Computed values

CaCu3V4O12 (space group Im-3)
functional: PBE
largest atomic moment: 0.25 μB
magnetisation: 0.03 T
size of the spin polarisation at Fermi level: 29 %
lead of parallel spins over the best other order: 0.0 meV per magnetic atom

Sr2FeSiO6 (space group Fm-3m)
functional: r²SCAN+U
largest atomic moment: 3.98 μB
magnetisation: 0.42 T

cubic zirconium nickel antimonide (ZrNi$_{4}$Sb) (space group #216)
functional: r2SCAN
largest atomic moment: 0.35 μB
magnetisation: 0.16 T
size of the spin polarisation at Fermi level: 56 %
lead of parallel spins over the best other order: 31 meV per magnetic atom

triclinic vanadium oxide (V$_{7}$O$_{15}$) (space group #1)
functional: r²SCAN+U
remark: the magnetic order is undecided
largest atomic moment: 1.41 μB
magnetisation: 0.00 T
lead of parallel spins over the best other order: -4 meV per magnetic atom